{"formula": "MoZr", "sg": "P4/nmm", "xc": "DFT-r2SCAN", "EFG tensor eigenvalue Vzz for Zr [×10²¹ V/m²]": -0.83, "asymmetry parameter of the electric field gradient at Zr": 0.00, "magnitude of CQ(Zr) [MHz]": 3.52, "highest Zr NQR frequency [MHz]": 1.06, "EFG tensor eigenvalue Vzz for Mo [×10²¹ V/m²]": 2.84, "asymmetry parameter of the electric field gradient at Mo": 0.00}
{"formula": "Al2Cu3Zr", "sg": "P6/mmm", "xc": "DFT-r2SCAN", "bulk modulus B [GPa]": 134}
{"formula": "C6H8FeN8O2S2", "sg": "C2/c", "xc": "DFT-HSE06", "theoretical electronic band gap [eV]": 3.1}
{"formula": "Pd4YLaSi4", "sg": "P4/mmm", "xc": "DFT-r2SCAN", "average Bader volume of La [Å^3]": 20.4, "average Bader volume of Y [Å^3]": 15.3, "average Bader volume of Pd [Å^3]": 19.1, "average Bader volume of Si [Å^3]": 16.1}
{"formula": "CdK2GeSe4", "sg": "I-4", "xc": "r2SCAN+rVV10", "effective mass of holes in the a–b plane [m_0]": 1.3, "mh* (∥ c) [m_0]": 0.50}
{"formula": "Ag3HgF7", "sg": "Cm", "xc": "DFT-r2SCAN", "atomic volume [Å³ per atom]": 15}
{"formula": "GaIrMg2Sr", "sg": "P4/mmm", "xc": "DFT-r2SCAN", "interband part of Im ε(ω) at a photon energy of 3 eV": 16, "interband part of Im ε(ω) at a photon energy of 5 eV": 5.6}
{"formula": "Al11Zr5", "sg": "P4mm", "xc": "DFT-r2SCAN", "average QTAIM charge of Zr [e]": 0.79, "average QTAIM charge of Al [e]": -0.36}
{"formula": "GaAuNp", "sg": "P63/mmc", "xc": "DFT-r2SCAN", "Np 6d partial density of states at the Fermi level per eV per Np atom": 0.76, "Np 5f partial density of states at the Fermi level per eV per Np atom": 0.50, "Au 5d partial density of states at the Fermi level per eV per Au atom": 0.14, "Ga 4s partial density of states at the Fermi level per eV per Ga atom": 0.029, "Ga 4p partial density of states at the Fermi level per eV per Ga atom": 0.62}
{"formula": "FeMnTaTi", "sg": "F-43m", "xc": "DFT-r2SCAN", "average Bader volume of Ti [Å^3]": 9.3, "average Bader volume of Ta [Å^3]": 14.9, "average Bader volume of Mn [Å^3]": 14.4, "average Bader volume of Fe [Å^3]": 15.2}
{"formula": "Ag2Pd7Y3", "sg": "R-3m", "xc": "DFT-r2SCAN", "minimum Pd–Pd interatomic distance [angstrom]": 2.66, "closest Pd–Ag contact distance [angstrom]": 2.76, "closest Y–Pd contact distance [angstrom]": 3.04, "closest Y–Ag contact distance [angstrom]": 3.12}
{"formula": "Ni2Ta3Si", "sg": "Fd-3m", "xc": "DFT-r2SCAN", "average QTAIM charge of Ta [e]": 0.66, "average QTAIM charge of Ni [e]": -0.79, "average QTAIM charge of Si [e]": -0.39}
{"formula": "C8H7CuIN3", "sg": "P-1", "xc": "r2SCAN+rVV10", "CBM effective mass [m_0]": 9.30}
{"formula": "VHg2RbBr8", "sg": "P-1", "xc": "DFT-HSE06", "theoretical electronic band gap [eV]": 2.5}
{"formula": "ZrLu15O24", "sg": "C2", "xc": "DFT-r2SCAN", "g(EF) [per eV per atom]": 0.18}
{"formula": "SnGaV6", "sg": "Pm-3", "xc": "DFT-r2SCAN", "log-log slope of magnetic moment versus volume": 2.57, "bulk modulus of elasticity [GPa]": 125}
{"formula": "Sn2ZnCuBa", "sg": "I-4m2", "xc": "DFT-r2SCAN", "plasma energy ħω_p [eV]": 4.48, "root-mean-square Fermi velocity [×10⁵ m/s]": 7.33, "ρλ [×10⁻¹⁶ Ω m²]": 18.9, "minimum unscreened plasma frequency [eV]": 4.02, "maximum Drude plasma frequency [eV]": 4.69, "ρλ product along the best axis [×10⁻¹⁶ Ω m²]": 17.9}
{"formula": "Mo2Bi3YO12", "sg": "C2/c", "xc": "DFT-r2SCAN", "atomic volume [Å³ per atom]": 14}
{"formula": "SnRh3Hf2", "sg": "P-3m1", "xc": "DFT-r2SCAN", "mean interband ε″ (800–2500 nm)": 26}
{"formula": "V3TiTe8", "sg": "R-3m", "xc": "DFT-HSE06", "theoretical electronic band gap [eV]": 0.0}
{"formula": "In3Mo2V4C3", "sg": "C2/c", "xc": "DFT-r2SCAN", "g(EF) [per eV per atom]": 0.62}
{"formula": "Ga3Y5", "sg": "P63/mcm", "xc": "DFT-r2SCAN", "closest Y–Ga contact distance [angstrom]": 2.98}
{"formula": "Ir2Ni4Co", "sg": "C2/m", "xc": "DFT-r2SCAN", "average QTAIM charge of Co [e]": 0.46, "average QTAIM charge of Ni [e]": 0.13, "average QTAIM charge of Ir [e]": -0.49}
{"formula": "PtFeMn2", "sg": "I-4m2", "xc": "DFT-r2SCAN", "formation energy from the elements [eV per atom]": -0.3}